DFT results

Crystal & Symmetry & Case & Method & Remark & Result & expt. \\
\hline
tetragonal WRh2Al & P4/mmm & - & AM05 & - & mean atomic volume 13.8 A^3/atom & - \\
tetragonal mercurous fluoride (HgF) & I4/mmm & external pressure of 2 GPa & LDA+SOC & without LO-TO splitting & ω_max(Γ) 352 cm-1 & - \\
rhombohedral VGaF6 & R-3 & under biaxial strain of +0.75% in the (0001) plane & r²SCAN & - & largest atomic spin magnetic moment 1.655 μ_B; strain energy 0.180 meV/atom; average in-plane stress (tensile positive) 0.314 GPa & - \\
tetragonal Sc3ZnAl2 & P4/mmm & under biaxial strain of +1.5% in the (110) plane & MACE-MPA-0 (machine-learned potential) & - & strain energy 4.615 meV/atom; average in-plane stress (tensile positive) 2.471 GPa & - \\
hexagonal Zr3Rh2In3 & P-62m & - & MS2 & - & computed E_gap 0.00 eV & - \\
monoclinic LuWO4 & P2/c & +2.4% biaxial strain parallel to (010), zero out-of-plane strain & MACE-MPA-0 (machine-learned potential) & - & strain energy 12.39 meV/atom; average in-plane stress (tensile positive) 6.122 GPa & - \\
Ta2O5 & Pmmn & +3% uniaxial strain along [010] & vdW-DF-cx & - & computed E_gap 2.27 eV & Ta2O5 (phase not stated): band gap = 4.0 eV (n-type) \\
V2Se3 & R-3c & - & HSE06 & not the ground state; doubtful & enthalpy of formation -0.71 eV/atom & - \\